Calculated properties

r²SCAN+rVV10//rev-vdW-DF2 predicts that the reaction Ti(CH3CH(CH3)O)4* + H* → Ti(CH3CH(CH3)O)3* + CH3CH(CH3)OH* on Si/Ti-terminated C54-TiSi2(131) (axes a < b < c) (remark: this method puts whole depositions too far uphill) has a reaction energy at infinite separation of the adsorbed species of -0.76 eV.
RPBE//rev-vdW-DF2 gives the elementary step HI_ad → H_ad + I_ad on the Ru(0001) surface in the presence of 6.9 coadsorbed CH$_3$ per nm² (1.02 nm² cell) (remark: not checked against measurements) a reaction energy at infinite separation of the adsorbed species of -1.49 eV.
optB88-vdW//rev-vdW-DF2 predicts that the reaction Zr(CH3CH(CH2)CH3)Cp2Cl* + H* → ZrCp2Cl* + CH3CH(CH3)CH3* on Al-terminated D023-ZrAl3(110) (remark: this method puts whole depositions too far uphill) has a reaction energy at infinite separation of the adsorbed species of -0.91 eV.
r²SCAN+rVV10//rev-vdW-DF2 predicts that the splitting of cyclo[CH(O)CH$_2$CH$_2$CHCHCH$_2$CH$_2$CH] into cycloocta-1,5-diene and atomic oxygen on rhodium (100) (all species adsorbed) (cod: 1,5-cyclooctadiene) (remark: not checked against measurements) has a reaction energy at infinite separation of the adsorbed species of -0.28 eV.
rev-vdW-DF2 predicts that SiH$_2$Cl$_2$* → SiHCl$_2$* + H* over Si-terminated Mo$_3$Si(110) in the presence of 3.7 N(CH$_3$)$_2$ per nm² (1.35 nm² cell) (remark: not checked against measurements; the layer rearranges into a higher form than its reference, and a lower one may exist; the search may have missed a lower arrangement of the layer) has a reaction energy at infinite separation of the adsorbed species of 0.14 eV.
rev-vdW-DF2 gives the reaction Co(CH2CHCH2)(CO)3* → Co(CH2CHCH)(CO)3* + H* on Co(0001) (remark: this method puts whole depositions too far uphill; a ligand is bound by another atom than usual) a reaction energy at infinite separation of the adsorbed species of -0.42 eV.
RPBE//rev-vdW-DF2 predicts that AlH(CH$_3$)$_2$Cl* dissociating to Al(CH$_3$)$_2$Cl* + H* on Al/Cu-terminated η2-CuAl(001) (b < c < a) (remark: this method puts whole depositions too far uphill) has a reaction energy at infinite separation of the adsorbed species of 0.17 eV.
r²SCAN+rVV10 predicts that the reaction F* + H* → HF(g) (recombinative desorption) at neighbouring atoms of two dimers in one row (Ge-F and Ge-H) on otherwise bare Ge(001)-(2×1) (2.56 nm² cell) (remark: not checked against measurements) has an overall reaction energy, products separated of 1.40 eV, a reaction energy to the adsorbed products, before desorption of 1.26 eV and a desorption energy of the volatile product of 0.14 eV.
RPBE//r²SCAN+rVV10 predicts that the etch step (*Si)2(*SiF)SiF + Cl2(g) → (*Si)2SiClF + *SiClF (Cl2 breaking the Si-Si dimer bond) on Si(100)-2×1 with the dangling bond of every dimer atom saturated by one F (1.18 nm² cell) (remark: not checked against measurements; the molecule's second half may instead land elsewhere or escape) has an E(product) − E(separated reactants) of -2.51 eV.
r²SCAN+rVV10 predicts that the reaction B-C + CH3OH → B-OCH3 + H-C of one molecule with one B-C bond in amorphous SiBCN with 8% H (modelled as Si28B24N54C8H10) (lowest found in a search over such bonds) (remark: this method missed its lab check on reaction energies; the glass is a bond-switching model; this glass's gap and easiest reactions may be those of defects; the attacked bond doesn't fully break) has a product-state energy with the free molecule plus empty glass as the zero of energy (negative = more stable) of -2.27 eV.
optB88-vdW//rev-vdW-DF2 gives *MoI$_4$ + *SiCl$_3$ → *MoI$_3$ + *SiCl$_3$I on Si-terminated Mo$_5$Si$_3$(110) (remark: this method puts whole depositions too far uphill) a reaction energy at infinite separation of the adsorbed species of -0.36 eV.
optB88-vdW//rev-vdW-DF2 gives the reaction Ni(tmeda)Cl* + AlH(CH3)2Cl* → Ni(tmeda)(CH3)Cl* + AlH(CH3)Cl* on Al-terminated NiAl(100) (tmeda: tetramethylethylenediamine) (remark: this method puts whole depositions too far uphill; a bond is so stretched that an adsorbate may be little more than its pieces) a reaction energy at infinite separation of the adsorbed species of 0.75 eV.
HSE06-D3(BJ)//r²SCAN+rVV10 predicts that the etch step (*O)SiF3 + H(g) → *O• + SiHF3(g) (H• breaking the last Si-O back bond, from the Si side; once the site has reacted with 2 HF) on a-SiO$_2$ with an areal fluorine density of 4.1×10¹⁴ cm⁻² (at a site where one Si atom starts bonded to F at 1.56, F at 1.57, F at 1.57, O at 1.60 Å, 1.45 nm² cell) (remark: not checked against measurements; one patch of a glass that a learned potential made; one site of one small amorphous model; other bonds change too; the surface is metastable, as it has a lower form) has an overall reaction energy, separated reactants to separated products of 2.26 eV, an energy of the adsorbed product state with respect to the separated reactants of 1.78 eV and an energy to desorb the gaseous product of 0.48 eV.
RPBE//rev-vdW-DF2 predicts that the reaction CH3F* → CH3* + F* on Ni/Si-terminated NiSi(010) (axes b < a < c) (remark: not checked against measurements) has a reaction energy at infinite separation of the adsorbed species of -2.46 eV.
r²SCAN+rVV10 predicts that the etch step *Al + *OH + HF(g) → *Al-F + H2O(g) (HF turning OH into H2O; once the site has reacted with 1 HF) on bare α-Al2O3(1-102) (1.22 nm² cell) (remark: not checked against measurements; other bonds change too) has a ΔE$_{rxn}$ (separated reactants → separated products, best site found) of 0.08 eV.
rev-vdW-DF2 predicts that *AlHCl$_2$ → *AlHCl + *Cl on the Al/Ru-terminated RuAl(110) facet (remark: this method puts whole depositions too far uphill) has a reaction energy at infinite separation of the adsorbed species of -0.18 eV.
HSE06-D3(BJ)//r²SCAN+rVV10 predicts that the reaction Br* + H* → HBr(g) (recombinative desorption) at neighbouring atoms of two dimers in one row (Ge-Br and Sn-H) on otherwise hydrogen-covered germanium (001)-(2×1) surface (2.56 nm² cell) (remark: not checked against measurements) has an overall reaction energy, products separated of 2.18 eV, a reaction energy to the adsorbed products, before desorption of 1.75 eV and a desorption energy of the volatile product of 0.43 eV.
ωB97M-V//r²SCAN+rVV10 predicts that the etch step *GaF2 + *N + HF(g) + H2O(g) → *GaF2-F + *N-H + H2O(g), where F is shared with Ga (HF splitting its H-F bond over GaF2 and N, with H2O as the proton's relay) on GaN(0001) at θ(F) = 0.75 ML with respect to top-layer Ga (1.05 nm² cell) (remark: not checked against measurements; other bonds change too; the polar slab has an unscreened field) has an overall reaction energy, separated reactants to separated products of -0.83 eV.
rev-vdW-DF2 predicts that the reaction HCHO* → HCO* + H* on Ir(100) (remark: not checked against measurements) has a reaction energy at infinite separation of the adsorbed species of -0.76 eV.
RPBE//rev-vdW-DF2 predicts that SiH$_2$I$_2$* → SiH$_2$I* + I* on δ-Ni$_2$Si(100) (b < a < c), Ni-terminated, 5.7 Cl nm⁻² precoverage (1.05 nm² cell) (remark: not checked against measurements; an adsorbed state may be short-lived; it may split as it lands) has a reaction energy at infinite separation of the adsorbed species of -0.95 eV.
rev-vdW-DF2 predicts that CH$_3$OH* → CH$_3$* + OH* on Co/Si-terminated CoSi$_2$(110) (remark: not checked against measurements) has a reaction energy at infinite separation of the adsorbed species of -1.36 eV.
r²SCAN+rVV10//rev-vdW-DF2 predicts that the reaction cyclo[CH(SiH)CHCHCHCH]* → cyclo[CH(Si)CHCHCHCH]* + H* on Si/Ti-terminated Ti5Si3(0001) (remark: not checked against measurements; run without spin, with rev-vdW-DF2's change with spin added; the program warned about an electronic state) has a reaction energy at infinite separation of the adsorbed species of -0.89 eV.
RPBE//r²SCAN+rVV10 predicts that the etch step (*N)3Si(NH2) + HF(g) → (*N)3SiF + NH3(g) (HF replacing NH2, with a neighbouring group of the surface as the proton's relay) on amorphous Si$_3$N$_4$ with NH$_2$ and NH surface densities of 4.3 and 4.3 nm⁻² (at the Si that starts bonded to N at 1.73, N at 1.73, N at 1.79 and N at 1.79 Å, whose 1.73 Å bond breaks, 1.16 nm² cell) (remark: not checked against measurements; its edge-sharing tetrahedra may be unusually reactive; one patch of a glass that a learned potential made; one site of one small amorphous model; the surface is metastable, as it has a lower form) has an overall reaction energy (isolated reactants to isolated products) of -1.11 eV, an energy change on forming the adsorbed products from the separated reactants of -1.09 eV and an E$_{des}$ of the gaseous product of -0.02 eV.
r²SCAN+rVV10 predicts that the etch step F2(g) → F (on a further Si) + F (on the site's own Ge), with the surface's Si-Ge and Ge-Si parted, and Si-Ge formed (the first reaction of F2 near the Ge-Ge back bond of (*Ge)(*Si)(*SiH)GeH) on H-terminated Si$_{0.5}$Ge$_{0.5}$(100)-(2×1) with one H per dimer atom (at a site with one Ge that starts bonded to H at 1.54, Si at 2.40, Si at 2.46 and Ge at 2.44 Å, 1.22 nm² cell) (remark: not checked against measurements; one random arrangement of the alloy) has an E(product) − E(separated reactants) of -5.84 eV.